When a surface O atom (bonded to 2 Hf, and to C of the adsorbate; 0.2 Å above the adsorbate-free surface's top heavy atom) beside intact adsorbed CO on clean monoclinic HfO2(001) surface (θ = 0.95 nm⁻²) is calculated with HSE06 ΔSCF on r2SCAN+rVV10 geometries (remark: its lab check passed, but had no case like this; the surface is metastable, as it has a lower form; a bond of the surface opens), the core-level O 1s binding energy (from the vacuum level of the adsorbate-free surface, calibrated to one measured line) is 537.88 eV and the core-level O 1s binding-energy shift (relative to the substrate's own line) is 1.84 eV. We ran ωB97X-D3(BJ) on the gas-phase silylation Sc(Me-amd)Cp2 + Si2H6 → Sc(SiH3)Cp2 + SiH3N(C(CH3)(NCH3))(CH3) (Me-amd: N,N'-dimethylacetamidinate) and found that its reaction entropy at 298 K and 1 bar is 17.3 J/(mol K) and its zero-point contribution to the reaction enthalpy is 3.6 kJ/mol. We ran harmonic transition-state theory on rev-vdW-DF2 on dissociation of adsorbed SiHI3 into SiI3* and H* on Si-terminated Mo5Si3(110) (remark: this method missed its lab check on barriers; it probably has a faster way to split; DFT didn't follow the whole path) and found that its log10 of the forward rate constant in s⁻¹ (200 °C) is 9.0, its log10 of the forward rate constant in s⁻¹ (300 °C) is 9.6, its log10 of the forward rate constant in s⁻¹ (400 °C) is 10.0, its log10 of the backward rate constant in s⁻¹ (300 °C, per site at unit coverages) is -4.7 and its log10 of the reaction probability per collision from the gas (300 °C) is -0.5. When the band of the Al-O stretch of OH bonded to two Al (mixed with the bend of OH bonded to two Al; 3 modes per cell) at the reacting site after the step O-H* + MoCl5 → O-MoCl4* + HCl on hydroxylated α-Al2O3(0001) surface with 15.3 bridging OH groups per nm² (cell area 1.4 nm²) is calculated with PBEsol (remark: not checked against measurements; the product may have lower forms; less sure, as it couples to atoms that were held), the infrared intensity (per cell, field normal to the surface) is 20 km/mol. We ran optB88-vdW on rev-vdW-DF2 geometries on an ordered monolayer of the carboxylic acid C13H10O2 (R-COOH → RCOO* + ½ H2, R = biphenyl-4-yl) on clean Ni(111) (2-molecule cell, 4.81 molecules/nm²) (remark: not checked against measurements; uncertain by about 0.2 μB) and found that its change in the ferromagnetic slab's spin moment on coating is 0.2 μB per molecule. When an N atom (in C5H14NSi; bonded to 2 C and Si, and to Ti of the surface) of reacted SiMe3(NMe2) (split into C5H14NSi (on Ti) and H (on Ti)) on clean Ti(0001) (θ = 0.84 nm⁻²) is calculated with RPBE ΔSCF on r2SCAN+rVV10 geometries (remark: its lab check passed, but had no case like this; other products may be lower), the core-level N 1s binding energy (from the Fermi level, calibrated to one measured line) is 399.43 eV. When interstitial Ta in zinc-blende GaAs [F-43m] (charge +2, 3 unpaired electrons, no free-carrier scattering, 1e20 defects/cm³, 300 K, relaxation-time approximation) is calculated with PBEsol (partly with r2SCAN force constants) + T-matrix and Boltzmann transport (remark: the same calculation in r2SCAN missed its lab check on dopants that give free carriers; the defect's scattering is probably a little low; leaves out scattering by the defect's spin or reorientation), the phonon frequency (below which 50% of the heat is carried) is 1.2 THz and the phonon mean free path (below which 50% of the heat is carried) is 200 nm. When the band of the O-H stretch of weakly hydrogen-bonded OH bonded to Si (the lower in wavenumber of 2 such; one mode per cell) at the reacting site before the step Mg-O-H* + Hf(NMe2)4 → Mg-O-Hf(NMe2)3* + HNMe2 (earlier: MgCp2 binds at O-H and loses Cp as CpH, then H2O replaces the grafted group's Cp with OH, releasing CpH) on α-cristobalite SiO2(101) surface with 4.9 single silanol groups per nm² (cell area 1.6 nm²) is calculated with rev-vdW-DF2 (remark: not checked against measurements; other bonds also changed, which the equation doesn't show), the infrared intensity (per cell, field normal to the surface) is 0.1 km/mol. When the reaction Ni(EtCp)2* → Ni(cyclo[C(CHCH3)CHCHCHCH])(EtCp)* + H* on Al/Ni-terminated NiAl(110) precovered with 21.9 Ni per nm² (surface cell area 1.64 nm²) is calculated with r2SCAN+rVV10//rev-vdW-DF2 (remark: the same calculation in rev-vdW-DF2 missed its lab check on clean surfaces' barriers; may include the slab's own magnetism; the program warned about an electronic state), the activation barrier from the adsorbed reactant is 0.64 eV and the energy of the transition state relative to the gas-phase reactant is -1.54 eV. We ran rev-vdW-DF2 on SiCl3OH adsorbed on Si-terminated Mo3Si(110) precovered with 11.8 O per nm² (1.35 nm² cell) (remark: the surface itself rearranges; it may split as it lands; the layer has a lower arrangement that the search missed) and found that its net Bader charge on the adsorbate is 0.00 e, its work function change on adsorption is -0.75 eV and its highest harmonic wavenumber of the adsorbate is 2573 cm-1. When the reaction AlCl3(g) + H* → AlCl2* + HCl(g) (exchange with a surface group; the molecule's Cl atom bonds to the surface group's H atom, and the rest of the molecule stays on the surface) at a surface N atom on H-covered AlN(000-1) (3/4 of top-layer atoms capped by H, 1.00 nm² supercell) is calculated with r2SCAN+rVV10, the change in the cell's outward dipole (after the step, with any gaseous product gone, from the surface before the step) is -0.88 e Å. When gaseous RhCp(NCMe) (name: (acetonitrile)(cyclopentadienyl)rhodium) is calculated with PBE0-D3(BJ)//ωB97X-D3(BJ) (remark: not checked against measurements), the vertical ionization energy is 7.43 eV, the adiabatic ionization energy (the cation is rearranged) is 6.00 eV, the vertical electron affinity is 0.73 eV and the anion vertical detachment energy is 1.42 eV. When the vacancy-O pair (V_F–O_F) in α-calcium difluoride (charge -1, C2v symmetry, local vibrational mode: the 3rd highest of 3) is calculated with HSE06 at r2SCAN's lattice (remark: may lie within the host's longitudinal optical band), the harmonic wavenumber is 461 cm-1. We ran r2SCAN on the vacancy-F pair (V_In–F_O) in cubic indium sesquioxide (In site in a shell of 6 O, mean radius 2.19 Å, charge states +2 and +1 with net moments of 2 μB and 1 μB respectively) (remark: the same atoms are lower as another defect; one charge would lose its carrier to a band; this method missed its lab check) and found that its transition level above valence band (+2/+1) is -0.02 eV and its transition level below conduction band (+2/+1) is 1.69 eV. We ran harmonic transition-state theory on rev-vdW-DF2 on the reaction HCN* → CN* + H* on Ir(100) (remark: this method missed its lab check on barriers) and found that its log10 of the forward rate constant in s⁻¹ (200 °C) is 6.8, its log10 of the forward rate constant in s⁻¹ (300 °C) is 7.9, its log10 of the forward rate constant in s⁻¹ (400 °C) is 8.7, its log10 of the backward rate constant in s⁻¹ (300 °C, per site at unit coverages) is 6.6 and its log10 of the reaction probability per collision from the gas (300 °C) is 0.0. When a single Ti adatom on monolayer h-BN under 3% of biaxial tension is calculated with transition-state theory on HSE06//r2SCAN+rVV10 with r2SCAN+rVV10's prefactor (remark: the same calculation in r2SCAN+rVV10 missed its lab check on barriers), the rate per path of hopping in the easiest direction (25 °C) is 9.1e+08 s⁻¹, the rate per path of hopping in the easiest direction (100 °C) is 5.2e+09 s⁻¹, the rate per path of hopping in the easiest direction (250 °C) is 3.8e+10 s⁻¹ and the rate per path of hopping in the easiest direction (400 °C) is 1.1e+11 s⁻¹.